Calculated properties

monoclinic (ClO₂)BF₄ (Cc, monoclinic) | r²SCAN+rVV10 | band gap pressure coefficient: 56.6 meV/GPa | calculated bandgap volume deformation potential αV: -1.01 eV | calculated direct-gap volume deformation potential aV: -1.01 eV | bulk modulus under hydrostatic loading: 17.9 GPa
rhombohedral Pb₄SnSe₅ (R3̄m, rhombohedral), 119Sn Mössbauer resonance | r²SCAN+rVV10 | isomer shift at Sn nuclei (CaSnO₃ or SnO₂ standard): 3.78 mm/s | Sn quadrupole splitting: -0.02 mm/s | principal EFG component Vzz at the Sn site: 0.29 ×10²¹ V/m² | electric field gradient asymmetry η at the tin nucleus: 0.00
monoclinic Bi₄TeS₅ (C2/m, monoclinic) | r²SCAN+rVV10 | principal EFG component Vzz at the Te site: -19.4 ×10²¹ V/m² | electric field gradient asymmetry η at the tellurium nucleus: 0.93
trigonal Cs₂SnSb₂S₆ (P3̄, trigonal) | r²SCAN+rVV10 | energy above the hull (EAH): 0.0 meV/atom | cohesive energy: 3.45 eV per atom | crystal density: 4.12 g/cm3 | energy of formation including the spin-orbit interaction: -0.804 eV per atom
tetragonal Sr₂Rh₄InSn₃ (P4̄m2, tetragonal) | DFT-r2SCAN | cell volume per atom: 22.2 A^3/atom
tetragonal NaSc₄F₁₂ (I4/mmm, tetragonal) | DFT-r2SCAN | magnetization M: 0.06 Bohr magnetons per atom
orthorhombic CrGa₂Sb₂ (Ibam, orthorhombic) | DFT-r2SCAN | cell volume per atom: 20.8 A^3/atom
Cs8Ir3O8 (C2/m) | r²SCAN+rVV10 | N(EF) with SOC: 0.57 per eV per atom
trigonal Zr₂CoCuSn₂ (P3m1, trigonal) | DFT-r2SCAN | calculated band gap with SOC: 0.00 eV
YScP2 (R-3m) | DFT-r2SCAN | yttrium 4d density of states at the Fermi energy per eV per yttrium atom: 0.098 | scandium 3d density of states at the Fermi energy per eV per scandium atom: 0.094 | phosphorus 3p density of states at the Fermi energy per eV per phosphorus atom: 0.081
triclinic La₈Co₃Pt (P1, triclinic) | DFT-r2SCAN | N(EF) with SOC: 0.74 per eV per atom | cohesive energy per atom with spin-orbit coupling (SOC): 4.34 eV per atom
monoclinic C₁₂H₈MnN₄S₂ (C2/c, monoclinic) | r²SCAN+rVV10 | stiffness coefficient c44: 8.2 GPa | stiffness coefficient c55: 6.2 GPa | stiffness coefficient c66: 11.2 GPa | stiffness coefficient c15: -4.6 GPa | stiffness coefficient c25: -4.1 GPa | stiffness coefficient c35: 0.4 GPa
tetragonal La₂YNi₂B₂N₃ (I4/mmm, tetragonal) | DFT-r2SCAN | σ_abs/V for a small spherical nanoparticle in water at λ = 400–700 nm: 17 μm²/μm³ | σ_abs/V for a small spherical nanoparticle in water at λ = 700–1350 nm: 15 μm²/μm³
monoclinic Bi₃O₄F (P2/c, monoclinic) | DFT-r2SCAN | splitting of the top two valence bands: 0.45 eV
orthorhombic Ba₃Ga₂Al₂ (Immm, orthorhombic) | DFT-r2SCAN | plasma frequency: 2.09 eV | rms Fermi velocity ⟨v_F²⟩^(1/2): 2.66 ×10⁵ m/s | resistivity–mean free path product (ρλ): 32.3 ×10⁻¹⁶ Ω m² | lowest plasma frequency ωp: 0.88 eV | largest intraband plasma frequency: 2.98 eV | ρλ product along the best axis: 15.3 ×10⁻¹⁶ Ω m²
monoclinic YAu₉Zn₃ (C2/m, monoclinic) | DFT-r2SCAN | Re εr at 633 nm wavelength: -16 | ε″(633 nm): 14
K2CeSe3 (C2/m) | r²SCAN+rVV10 | ⟨V_Bader⟩(K): 21.7 Å^3 | ⟨V_Bader⟩(Ce): 19.9 Å^3 | ⟨V_Bader⟩(Se): 40.8 Å^3
orthorhombic La₆Ir₄Ag (Cmcm, orthorhombic) | DFT-r2SCAN | distance between the nearest lanthanum and iridium atoms: 2.72 Å | distance between the nearest lanthanum and silver atoms: 3.24 Å
Na2MnP2O7 (P1) | r²SCAN+U | magnetization M: 0.00 Bohr magnetons per atom
hexagonal V₄GaC₂P (P6̄m2, hexagonal) | DFT-r2SCAN | ⟨V_Bader⟩(V): 8.8 Å^3 | ⟨V_Bader⟩(Ga): 18.4 Å^3 | ⟨V_Bader⟩(C): 10.8 Å^3 | ⟨V_Bader⟩(P): 15.9 Å^3
orthorhombic Zn₃(OH)₂F₄ (Pnnm, orthorhombic) | DFT-r2SCAN | electron effective mass along b: 0.41 m_e | effective mass of electrons along the crystallographic c axis: 0.42 m_e | effective electron mass in the a direction: 0.47 m_e
Ta2NbZn (P21/m) | DFT-r2SCAN (remark: metallic, and in good metals electrons carry most of the heat) | ratio of bulk modulus to shear modulus: 2.90 | longitudinal speed of sound: 4.43 km/s | transverse sound velocity: 2.15 km/s | average elastic wave velocity vm: 2.42 km/s | T_Debye: 280 K | minimum lattice thermal conductivity: 0.73 W/m·K
monoclinic Ba₄AsSBr₂ (P2/m, monoclinic) | r²SCAN+rVV10 | cell volume per atom: 35.6 A^3/atom
Ba3SnRuO7 (I4mm) | DFT-r2SCAN | enthalpy of formation: -2.36 eV per atom